Compound, Case, Method, Remark, Result
gas-phase reaction MoO2(acac)2 + C6H5OH → MoO(OC6H5)(acac)2(OH), "second reactant: a molecular model of a phenolic hydroxyl; surface modeled: an oxidised carbon mask, or a resist; acac: acetylacetonate", transition-state theory with Eckart tunneling on PW6B95-D3(BJ)//ωB97X-D3(BJ), not checked against measurements, "log10 k at 100 °C (high-pressure limit, k in cm³ molecule⁻¹ s⁻¹) -29.0; log10 k at 200 °C (high-pressure limit, k in cm³ molecule⁻¹ s⁻¹) -26.5; log10 k at 300 °C (high-pressure limit, k in cm³ molecule⁻¹ s⁻¹) -24.9; log10 k at 400 °C (high-pressure limit, k in cm³ molecule⁻¹ s⁻¹) -23.7"
amorphous In-Ga-Zn-O (In:Ga:Zn = 1:2:1), "Ga atom (bonded to 5 O; 3.70 Å from the defect) at an O vacancy holding one H (charge -1; as H on metal; the missing O was bonded to 1 In and 2 Zn; nearest metals Zn at 1.7 Å, Zn at 1.9 Å, In at 2.3 Å, Ga at 3.3 Å and Ga at 3.7 Å)", r2SCAN, "such values missed their lab check; a learned potential made the glass; metals trap two of the electrons, and in HSE06 such forms are almost never as stable as charge +1; the sign means little, as η is near 1", ⁷¹Ga quadrupole coupling constant (C_Q) -15.3 MHz; electric-field-gradient (EFG) asymmetry η 0.90
bare C54-TiSi2(001), "Cl atom (in Cl4Ta; bonded to Ta, and to Ti of the surface; Cl-Ta 2.43 Å, Cl-surface Ti 2.43 Å; one of 2 alike) of reacted TaCl5 (split into Cl4Ta (on Si and Ti) and Cl (on Ti)), coverage 0.64 per nm²", r²SCAN ΔSCF on r²SCAN+rVV10 geometries, "not checked against measurements; the thin slab distorts; the surface is metastable, as it has a lower form; other products may be lower", "ΔEB(Cl 2p3/2) + Φ(adsorbate-free surface), relative to the average over 5 Cl bonded to Ta in gaseous TaCl5 -2.81 eV; initial-state part of the Cl 2p3/2 shift (relative to Cl bonded to Ta in gaseous TaCl5, a mean over 5 such atoms, after adding the adsorbate-free surface's work function) -0.65 eV; final-state (screening) part of the Cl 2p3/2 shift (relative to Cl bonded to Ta in gaseous TaCl5, a mean over 5 such atoms, after adding the adsorbate-free surface's work function) -2.16 eV"
bond scission in AlCl3* forming AlCl2* + Cl* on Al-terminated θ-CuAl2(001) after preadsorption of 6.8 I atoms nm⁻², 1.46 nm² surface supercell, RPBE//rev-vdW-DF2, "the saddle has no imaginary mode on a rigid slab; the surface itself rearranges; the layer rearranges into a higher form than its reference, and a lower one may exist; any barrier to entering the layer is left out", transition-state energy referenced to the vapour-phase reactant 1.85 eV